HSE06+SOC run on Ca5P3F (P6_3/mcm), negative charge carriers (e⁻) finished: maximum S²σ/τ at 300 K = 13 ×10¹⁰ W/(m K² s), maximum S²σ/τ at 600 K = 27 ×10¹⁰ W/(m K² s), maximum S²σ/τ at 900 K = 41 ×10¹⁰ W/(m K² s)